When YInN₂ (space group P2₁/m) is calculated with DFT-r2SCAN (remark: doubtful: it includes the strain energy of another functional's geometry), the energy per atom referenced to the Cmmm atomic arrangement is 2.957 meV/atom.

When TiW₆ (space group Fmmm) is calculated with EAM (force field) (remark: without LO-TO splitting), the highest phonon wavenumber at q = 0 (without LO–TO splitting) is 272 cm-1.

When a 2D form of TaMoTe₄ is calculated with MS2, the DOS near E_F (about ±0.2 eV) is 0.669 states/eV per atom.

When TaVO₅ (space group Pm) is calculated with DFT-r2SCAN (remark: doubtful: it includes the strain energy of another functional's geometry), the formation enthalpy is -2.7 eV atom⁻¹.